Simulation summary

Zr6CuGa2 (#189) | vdW-DF-cx | electronic density of states near the Fermi level (within about 0.2 eV): 1.172 states/eV per atom
Mg3Hg2S5 (#119) | PBEsol | θ_D from elastic constants: 228.3 K
Kr (#166), at 8 gigapascals | r2SCAN+D4 | enthalpy difference with respect to fcc: -0.050 meV/atom
TaNb5W4Co2 (#107), lattice parameters set to TaNb5W4Mo2 values | r2SCAN | total magnetic moment per atom: 0.26 μB per atom